Ti on the Ru sublattice at the Σ7 (321)[-111] symmetric tilt GB of CsCl-ordered RuAl, one solute atom per 1.00 nm² | r²SCAN (remark: not checked against measurements; the host has moments that may be an artifact) | solute-induced change in the work of separation per solute atom in the Rice-Wang model, lowest-energy site on either fracture surface (negative = embrittling): -0.24 eV | ΔW_sep per unit area with the solute on its preferred fracture surface, at the most stable site: -0.04 J m⁻² | surface binding energy of the solute with respect to a substitutional site in bulk RuAl, most stable site on either fracture surface, negative for binding: -0.85 eV
aluminum at the (0001)/(0001) ruthenium–titanium coincidence interface, one solute atom per 1.01 nm², matched at 16:13 surface cells, rotated by 13.9°, Ti strained by 2.2% and 2.2% | r²SCAN (remark: this method missed its lab check; an idealized interface, with no sites tried inside the Ti; the conductor would break within itself first) | Rice-Wang change in work of separation per solute atom, solute on the Ti fracture surface (negative if embrittling): 1.12 eV | change in the Griffith work of interfacial separation due to the solute (solute on the Ti fracture surface): 0.18 J m⁻²